According to DFT-r2SCAN, the Ba-Mg-In compound BaMg₂In₂ (P4/nmm) has a per-atom electron population of the occupied Ba(5p) states of 6.0, a Ba 5p-band center vs. E_F (occupied states) of -13.76 eV, a per-atom electron population of the occupied In(5s) states of 1.6, an In 5s-band center vs. E_F (occupied states) of -5.23 eV, a per-atom electron population of the occupied In(5p) states of 3.2 and an In 5p-band center vs. E_F (occupied states) of -1.45 eV.